{"compound": "V₂WO₈", "space_group": "Pmmn, orthorhombic", "method": "r²SCAN+rVV10", "modulus of rigidity (G) [GPa]": 56, "modulus of elasticity [GPa]": 144}
{"compound": "Hf₂TiPt₃Zn₃", "space_group": "P6₃/mmc, hexagonal", "method": "DFT (r2SCAN)", "incompressibility [GPa]": 162}
{"compound": "K₃Pb₅ThF₁₇", "space_group": "P1, triclinic", "system": "(100) surface", "method": "DFT (r2SCAN)", "remark": "may be polar", "surface energy [J/m^2]": 0.4}
{"compound": "ZnAl₂GeN₄", "space_group": "Pmn2₁, orthorhombic", "system": "temperature: 300", "method": "Boltzmann equation in the hybrid HSE06", "mean phonon thermal conductivity at room temperature from Boltzmann transport with the HSE06 hybrid functional [W/m·K]": 72.13, "lowest principal lattice thermal conductivity κ_lat at room temperature with the HSE06 hybrid functional [W/m·K]": 64.0, "ratio of κL along the most conductive direction to that along the least conductive at room temperature (Boltzmann transport, HSE06)": 1.19, "mean frequency-normalised phonon linewidth at room temperature from HSE06 Boltzmann transport [%]": 0.43, "coherence fraction κC/κL at room temperature (HSE06, BTE) [%]": 0.22}
{"compound": "BaPbHf₂(BO₃)₄", "space_group": "R32, rhombohedral", "method": "DFT (r2SCAN)", "formation energy per atom [eV per atom]": -3.0}
{"compound": "RbErCdCl₆", "space_group": "P312, trigonal", "method": "HSE06, on the structure from r²SCAN+rVV10, of the electrons alone, at long wavelengths", "birefringence Δn calculated with HSE06": 0.088, "refractive index n (HSE06)": 1.565}
{"compound": "ZrB₁₂", "space_group": "Fm3̄m, cubic", "method": "DFT-PBEsol", "logarithmic average phonon frequency ω_log [meV]": 23.7, "λL (clean limit) [nm]": 38, "ξ0 (clean limit) [nm]": 331, "Fermi-surface variation of the superconducting energy gap Δ [%]": 10, "λ⟨ω²⟩ [meV²]": 1174}
{"compound": "Zn4In15GaO4N16", "space_group": "P1", "method": "r²SCAN+rVV10", "incompressibility [GPa]": 142}
{"compound": "Na2Sb5O12", "space_group": "R3", "method": "DFT (r2SCAN)", "mean atomic volume [Å³ per atom]": 14}
{"compound": "Zr2N", "space_group": "P42/mnm", "system": "(211) surface", "method": "DFT (r2SCAN)", "surface energy [J/m^2]": 2.2}
{"compound": "NaPb2Mg2V3O12", "space_group": "I41/acd", "method": "r²SCAN+U", "net magnetic moment μ [μB per atom]": 0.0}
{"compound": "PaOs₂", "space_group": "Cmc2₁, orthorhombic", "method": "DFT (r2SCAN)", "mean atomic volume [Å³ per atom]": 18}
{"compound": "α-SnSe", "space_group": "Pnma", "method": "hybrid DFT (HSE06)", "minimum vertical separation between the two lowest conduction bands near the CBM (HSE06, up to 5 eV) [eV]": 0.74}
{"compound": "W₂Si₃O₁₂", "space_group": "C2/c, monoclinic", "method": "a learned potential, harmonic, on a structure that the potential relaxed and DFT didn't", "MLIP-predicted lowest ω_opt(Γ) (< 0 if imaginary) [1/cm]": 80, "ML-potential frequency of the top Gamma-point phonon excluding the LO shift [1/cm]": 1190, "minimum phonon frequency over cell-doubling q-points with a machine-learned interatomic potential (negative values denote imaginary frequencies) [1/cm]": 36, "MLIP minimum phonon frequency ω_min (negative if imaginary, otherwise 0) [1/cm]": 0, "MLIP maximum phonon frequency [1/cm]": 1206, "average phonon frequency from a machine-learning interatomic potential [1/cm]": 502}
{"compound": "La3BiThO4Te", "space_group": "P4mm", "method": "hybrid DFT (HSE06)", "theoretical minimum vertical gap between the valence and conduction bands [eV]": 1.04, "density [g/cm^3]": 7.89, "formation energy with respect to competing phases [meV per atom]": 52}
{"compound": "LiAlSiS₄", "space_group": "Pnma, orthorhombic", "method": "DFT (r2SCAN)", "reflectance at a wavelength of 58.4 nm from time-dependent density functional theory [%]": 13.5, "reflectance at a wavelength of 30.4 nm from time-dependent density functional theory [%]": 0.27, "TDDFT absorption depth at 58.4 nm [nm]": 18.3, "TDDFT absorption depth at 30.4 nm [nm]": 325.5, "attenuation length at λ = 30.4 nm normalized to its value at λ = 58.4 nm": 17.7}
{"compound": "RaSrCu4O8", "space_group": "Pmmm", "method": "hybrid DFT (HSE06)", "theoretical minimum vertical gap between the valence and conduction bands [eV]": 2.90, "density [g/cm^3]": 5.36, "formation energy with respect to competing phases [meV per atom]": 8}
{"compound": "Ti4Nb2GaAlH2", "space_group": "C2", "system": "spin-orbit: if heavy", "method": "r²SCAN with the coupling to phonons", "linear specific heat coefficient γel (r2SCAN, incl. any SOC correction) [mJ/(mol K²)]": 24.79}
{"compound": "CdPd15Pt18Se30", "space_group": "P-43m", "method": "DFT (r2SCAN)", "mean atomic volume [Å³ per atom]": 19}
{"compound": "BeSi2C2", "space_group": "R3m", "method": "DFT (r2SCAN)", "density [g/cm^3]": 2.55, "formation energy with respect to competing phases [meV per atom]": 343, "cohesive energy Ec [eV per atom]": 5.60}
{"compound": "CsRbHfMoN₄", "space_group": "P2₁3, cubic", "system": "temperature: 300", "method": "Boltzmann equation in r²SCAN", "r2SCAN BTE lattice thermal conductivity at room temperature, averaged over x, y and z [W/m·K]": 0.83, "κ_lat along the lowest-conductivity axis (T = 300 K, BTE, r²SCAN) [W/m·K]": 0.83, "max/min LTC anisotropy at room temperature (DFT-r2SCAN + BTE)": 1.00, "mean phonon Γ/ω at room temperature (r2SCAN BTE) [%]": 7.46, "fractional contribution of intermode tunnelling to κph at room temperature from the phonon Boltzmann equation in r2SCAN [%]": 66.56}
{"compound": "beta-AgI", "method": "DFT (r2SCAN)", "density [g/cm^3]": 5.48, "formation energy with respect to competing phases [meV per atom]": -82, "cohesive energy Ec [eV per atom]": 2.37, "experiment": "density = 5.69 g/cm³ (iodyrite, hexagonal, specific gravity); AgI (phase not stated): cohesive energy = 109 kcal/mol"}
{"compound": "Ga(SeO₄)F", "space_group": "C2/c, monoclinic", "method": "G0W0@r²SCAN (with r²SCAN's spin-orbit coupling added)", "theoretical smallest direct gap from G0W0 with spin-orbit coupling [eV]": 6.47, "smallest vertical gap minus band gap by single-shot GW including spin-orbit effects [eV]": 0.00}
{"compound": "CaMg₃(CO₃)₄", "space_group": "R32, rhombohedral", "system": "temperature: 300", "method": "DFT (r2SCAN)", "r2SCAN BTE lattice thermal conductivity along c at room temperature [W/m·K]": 3.10}